Simulation summary

Calculations on La substituting for Y in Y2PtCu4Ga3 (space group P-4m2) (1 in 8) with HSE12s yield a density of states N(E) averaged over approximately E_F ± 0.4 eV of 0.432 states/eV per atom.
With r2SCAN+SOC, we obtain for hexagonal ZrRh₃Ge₂ (space group P6₃/mmc) a density of states N(E) averaged over approximately E_F ± 0.4 eV of 0.321 states/eV per atom.
With r²SCAN, we obtain for rhombohedral AgCuNiSn (space group R3̄m) a density of states N(E) averaged over approximately E_F ± 0.4 eV of 0.406 states/eV per atom.
With r²SCAN, we obtain for orthorhombic Mn₂Sn₃Pb (space group Fmm2) a density of states N(E) averaged over approximately E_F ± 0.4 eV of 0.573 states/eV per atom, a spin polarization P close to the Fermi level of -21.52 % and a largest local spin magnetic moment μ_spin of 3.131 Bohr magnetons.